InTa6Si6N15 (P-62m) / r2SCAN / calculated bandgap energy: 0.00 eV
Mg6Cd2InSe9 (P1, No. 1) / HSEsol / calculated bandgap energy: 1.40 eV
SrCaBN2F (Pnma, No. 62) / HSE06 / calculated bandgap energy: 4.04 eV
CaHf(BO3)2 (R-3, No. 148) / HSE06 / calculated bandgap energy: 6.97 eV
molybdenum(IV) oxide (I4/m, No. 87) / HSE06 / calculated bandgap energy: 1.37 eV
NbNi2Cu (I4/mmm, No. 139) / r2SCAN / calculated bandgap energy: 0.00 eV
MgSc5Nb6O24 (P1, No. 1) / HSE06 / calculated bandgap energy: 4.84 eV
Ag5Hg2In5(SO4)12 (P2, No. 3) / HSE06 / calculated bandgap energy: 3.18 eV